DFT results

Bi2MnAlO6 (R3) by DFT-PBEsol => net moment 0.4 μB per atom
CaBiI (Fmmm), external pressure of 2 GPa by DFT-PBE => longest distance from Bi to its first shell of neighbours 3.110 Å, change in volume -6.513 %
molybdenum(IV) oxide, nanosheet by PET-MAD-S 1.6 (machine-learned potential) => mean in-plane Young's modulus of the sheet 234.8 N/m
Li2MnCo3O8 (R3m) by PBE+U => net moment 0.4 μB per atom
CdHgAsCl (P3m1), external pressure of 0.5 GPa by DFT-PBEsol => density of states within about 0.2 eV of the Fermi level 0.172 states/eV per atom
ZrMoNi11 (Imm2) by DFT-PBE => volume 12 Å³ per atom
α-trisilicon tetranitride (P31c) by DFT-PBEsol (remark: doubtful) => hole mass (harmonic mean over directions) 1.377 m_e
macedonite (lead titanium oxide), uniaxial strain ∥ [110]: +1.6% by DFT-PBEsol => static permittivity 135 [experiment: unstrained PbTiO3 (P4mm): static permittivity = 200 (ceramic, approximate)]